DFT results

amorphous SiO2 with 4.1 OH per nm², reaction O-H* + HfCp(NMe2)3 → O-Hf(C5H5)(NMe2)2* + HNMe2 (HfCp(NMe2)3 = (cyclopentadienyl)tris(dimethylamido)hafnium) at a full inhibitor layer of butylphosphonic acid (bound by BuPO3H2 + OH* → PC4H10O3* + H2O; 3.4 per nm²), 1.45 nm² cell, gas at 10 Pa by transition-state theory on rev-vdW-DF2//r2SCAN+rVV10 (remark: not checked against measurements; from a constrained structure, not a true saddle; one patch of a glass that a learned potential made; the separated products may be too high; the slab has a lower form; the true top may be higher; with estimated vibrations) → log10 of the net rate per site in s⁻¹, ignoring competing reactions (150 °C) -31.1, log10 of the net rate per site in s⁻¹, ignoring competing reactions (250 °C) -26.1, log10 of the net rate per site in s⁻¹, ignoring competing reactions (350 °C) -22.7